We ran r²SCAN on TlLa$_{2}$ScO$_{6}$ (P2$_{1}$/c) and found that its b-axis hole effective mass is 1.1 mₑ, its effective hole mass along a direction 3° from the a axis is 1.2 mₑ and its hole effective mass at 3° from the normal to the ab plane is 1.9 mₑ.
When Ca$_{3}$YAl$_{8}$ (P3m1) is calculated with r²SCAN, the number of 4d electrons per yttrium atom in filled states is 2.3, the occupied Y 4d band centre relative to E$_{F}$ is -1.86 eV, the number of 3p electrons per aluminum atom in filled states is 2.5 and the occupied Al 3p band centre relative to E$_{F}$ is -2.91 eV.
When CeCu₆IO₈ (Fm3̄m, cubic) is calculated with r²SCAN, the N(E$_{F}$) including spin-orbit coupling is 0.10 per eV per atom.
When Fe$_{3}$PtAs$_{8}$ (P2/m) is calculated with r²SCAN, the C$_{46}$ is -6.8 GPa.
When CaCrTi(PO4)3 (R3c) is calculated with r2SCAN+U, the magnetization M is 0.00 μ_B/atom.
When KSbS$_{3}$ (P2$_{1}$) is calculated with r2SCAN+rVV10, the hole effective mass at 29° from [101] is 0.47 mₑ, the b-axis hole effective mass is 1.8 mₑ and the m$_{h}$* along [10$\bar{1}$] is 3.7 mₑ.
When ordered YHf$_{0.5}$Zr$_{0.5}$N$_{2}$ (P2/m) is calculated with r²SCAN (remark: metallic, and in good metals electrons carry most of the heat), the B/G is 1.37, the longitudinal sound velocity v$_{L}$ is 7.34 km/s, the shear sound velocity is 4.46 km/s, the Debye sound velocity v$_{D}$ is 4.93 km/s, the Debye temperature θ$_{D}$ is 624 K and the glass limit of κ$_{lat}$ is 1.6 W m⁻¹ K⁻¹.
We ran r²SCAN on Y$_{3}$MgSc$_{3}$S$_{8}$ (R$\bar{3}$m) (remark: metallic, and in good metals electrons carry most of the heat) and found that its B/G is 1.57, its longitudinal sound velocity v$_{L}$ is 6.67 km/s, its shear sound velocity is 3.92 km/s, its Debye sound velocity v$_{D}$ is 4.34 km/s, its Debye temperature θ$_{D}$ is 473 K and its glass limit of κ$_{lat}$ is 1.1 W m⁻¹ K⁻¹.
When Ac$_{2}$H$_{2}$TeS (P$\bar{3}$m1) is calculated with r²SCAN, the electron eff. mass (ab plane) is 0.33 mₑ and the electron effective mass along the c axis is 0.50 mₑ.
When Cs2Mg3H8 (C2/m) is calculated with r²SCAN, the b-axis hole effective mass is 0.73 mₑ, the hole effective mass at 8° from the c axis is 2.9 mₑ and the effective hole mass along a direction tilted 8° from the normal to the b–c plane is 7.0 mₑ.
When Sc2Se3 (C2/c) is calculated with r²SCAN, the m$_{e}$* (DOS) is 0.59 mₑ, the N$_{C}$ (300 K) is 1.1e+19 cm⁻³, the gap to the next-higher conduction band is 0.91 eV, the effective mass (holes) is 0.42 mₑ, the density of states effective mass of holes is 0.45 mₑ and the N$_{v}$ at 300 K is 7.7e+18 cm⁻³.
When AgGaAl (P3m1) is calculated with r²SCAN, the number of 3p electrons per aluminum atom in filled states is 2.2 and the occupied Al 3p band centre relative to E$_{F}$ is -4.34 eV.
We ran r²SCAN on SrNi$_{4}$C (P6/mmm) and found that its mean atoms-in-molecules (AIM) basin volume for Sr is 15.8 Å³, its mean atoms-in-molecules (AIM) basin volume for Ni is 12.9 Å³ and its mean atoms-in-molecules (AIM) basin volume for C is 8.6 Å³.
We ran r²SCAN on Sr2Pd3PtGe4 (P-4m2) and found that its Re(ε) at 633 nm is -11 and its dielectric loss factor ε″ at 633 nm wavelength is 11.
We ran r2SCAN+rVV10 on LaPtI (P$\bar{3}$m1) and found that its ab-plane hole mass is 2.4 mₑ and its effective hole mass along the crystallographic c axis is 0.56 mₑ.
When AgZnScF6 (P-31c) is calculated with r2SCAN shifted to the HSE06 gap, the ordinary index n$_{o}$ at 589 nm (E ⊥ c) is 1.54 and the c-axis refractive index at 589 nm is 1.52.